DFT results

crystal & case & functional & remark & mean N-Al bond length to the surface [Å] & average total Bader charge of the largest chemisorbed fragment of a molecule [e] & Δμ per cell vs. the uninhibited surface (positive for positive end outward) [e Å] \\
\hline
amorphous Al2O3 with 7.2 OH/nm² & full inhibitor layer of pyrrole (bound by pyrrole + OH* → C4H4N* + H2O), in-plane cell area 1.11 nm², areal density of 2.7 molecules/nm² & r²SCAN+rVV10 & one patch of a glass that a learned potential made; sensitive to the site; the slab has a lower form; this layer may not form & 1.89 & -0.82 & -0.41 \\